* 4H-SiC (P63mc), Fe migration by the interstitial mechanism, path: the lowest for long-range travel within one plane, charge +2: r2SCAN meta-GGA (remark: a change of spin could lower the barrier; a rival form or path lies close; the supercell may bias an open shell's anisotropy; not checked against measurements) ∂E_m/∂ε_biax in the (001) plane, tensile strain positive -160 meV/%, lowest (signed) strain coefficient of the migration energy among orientations, under uniaxial tension along [100] -129 meV/%, upper limit over orientations of the slope of hopping barrier versus tensile strain, uniaxial loading along [100] 6 meV/%
* quartz (silicon dioxide) (P3_221, trigonal), diffusion of interstitial vanadium, path: the lowest for long-range travel along one line, charge +2: HSE06 hybrid DFT (remark: the supercell may bias an open shell's anisotropy; not checked against measurements) ∂E_m/∂ε_biax in the (001) plane, tensile strain positive -2 meV/%, lowest (signed) strain coefficient of the migration energy among orientations, under uniaxial tension along [100] -32 meV/%, upper limit over orientations of the slope of hopping barrier versus tensile strain, uniaxial loading along [100] 15 meV/%
* hexagonal gallium(III) nitride, diffusion of interstitial cobalt, path: the lowest for long-range travel within one plane, charge +2: r2SCAN meta-GGA (remark: the supercell may bias an open shell's anisotropy; not checked against measurements) ∂E_m/∂ε_biax in the (001) plane, tensile strain positive -10 meV/%, lowest (signed) strain coefficient of the migration energy among orientations, under uniaxial tension along [100] -25 meV/%, upper limit over orientations of the slope of hopping barrier versus tensile strain, uniaxial loading along [100] 40 meV/%
* polar orthorhombic hafnium dioxide (Pca2_1, orthorhombic), diffusion of interstitial manganese, path: the lowest for long-range travel along one line, charge 0: DFT (PBEsol) (remark: a change of spin could lower the barrier; a rival form or path lies close; the supercell may bias an open shell's anisotropy; not checked against measurements) ∂E_m/∂ε_biax in the (001) plane, tensile strain positive -121 meV/%, dE_m/dε (uniaxial stress ∥ [100], tensile ε > 0) -41 meV/%